Crystal & System & Functional & Remark & ΔIP vs. bare film (bulk VBM reference, mean of both surfaces) [eV] \\
\hline
slab model of the tetragonal HfO$_2$ (110) surface (P42/nmc, free-standing, 6 cation layers) & hkl in the 3.6 × 3.6 × 5.2 Å cell setting, 2 NH$_3$/26 Å² adsorbed on each face & HSE06 on r2SCAN+rVV10 geometries & not checked against measurements; it may have no barrier to the lower form; the bare film was held to its symmetry; sensitive to the arrangement of H; only metastable & -2.84 \\